Task: estimate the DFT (PBEsol) result for tetragonal InHf₅ in P4/mmm, no. 123.
Answer: density of states within about 0.2 eV of the Fermi level 1.184 states/eV per atom, Drude plasma energy (mean over directions) 3.739 eV, Drude plasma energy (in the basal plane) 4.276 eV, Drude plasma energy (along c) 2.317 eV, resistivity times mean free path, ρλ (mean over directions) 11.50 10⁻¹⁶ Ω m² and resistivity times mean free path, ρλ (in the basal plane) 8.767 10⁻¹⁶ Ω m²

Task: estimate the DFT-LDA result for tetragonal TaGeAs in I4mm, no. 107.
Answer: bulk modulus 165 GPa